wurtzite BP, (101̄0)-oriented surface, d_slab = 13.9 Å / PBE / CBM depth below vacuum 4.45 eV
rhombohedral TlAlSSe in R3m, No. 160 / PBEsol / formation enthalpy -0.74 eV atom⁻¹
rhombohedral MgSnN₂ in R3m, No. 160, (112̄0)-oriented surface, d_slab = 5.1 Å / PBEsol / CBM depth below vacuum 4.82 eV
trigonal ordered GaSe₀.₅S₀.₅ in P3m1, No. 156 / PBE+D3(BJ) / calculated E_gap 1.15 eV
monoclinic InGa₃Al₂N₆ in Pm, No. 6, V_Ga⁰ defect (site 1 of 3), supercell size: 24 atoms / r2SCAN (remark: doubtful: two programs disagree under PBEsol) / total magnetic moment per cell 3 μB
rhombohedral MoB₂, (112̄0)-oriented surface, d_slab = 6.0 Å / LDA / WF 5.23 eV
InN, (101̄0)-oriented surface, d_slab = 12.3 Å / HSEsol / VBM depth below vacuum 5.78 eV
hexagonal ordered GaTe₀.₅Se₀.₅ in P6̄m2, No. 187, Sb_Te defect, 1/8 substitution / PBE+D3(BJ) (remark: doubtful) / total magnetic moment per cell 0.299 μB / largest single-site spin moment (m_max) 0.017 μB
cubic Ru₂FeSn in Fm3̄m, No. 225, (110)-oriented surface, d_slab = 8.7 Å / PBE / mean density of states in a window of roughly ±0.2 eV centred on EF 1.016 states/eV per atom / spin polarization P close to the Fermi level 22.45 % / largest single-site spin moment (m_max) 2.938 μB
orthorhombic Fe₃Co in Cmmm, No. 65, (010)-oriented surface, d_slab = 4.0 Å / PBEsol / magnetic moment 2.52 μ_B/atom
cubic CoTe₂ in Pa3̄, No. 205 / PBE / mean density of states in a window of roughly ±0.4 eV centred on EF 0.727 states/eV per atom
rhombohedral SrCu₂Ga in R3̄m, No. 166 / PBE+D4 / calculated E_gap 0.00 eV